{"formula": "ordered In₀.₅Ga₀.₅As₀.₂₅P₀.₇₅", "sg": "C2, No. 5", "xc": "PET-OMAD-S (machine-learned potential)", "formation energy referenced to the I4̄2d phases of InGaP₂ and InGaAs₂ [meV atom⁻¹]": 1.944}
{"formula": "In2Ga2As3P", "sg": "C2", "xc": "PET-OMAD-S (machine-learned potential)", "formation energy referenced to the I4̄2d phases of InGaP₂ and InGaAs₂ [meV atom⁻¹]": 1.578}